PBEsol gives L12 Au3Ni (Pm-3m) (at 8 GPa) an atomic volume of 15.0 Å3/atom.